Computed values

* IrCuO₄ (I4₁md, #109): MACE-MPA-0 (machine-learned potential) K0 175 GPa
* BaSr₃La₄N₄Se₄ (P1, #1): DFT-r2SCAN volume per atom 27.9 Å^3/atom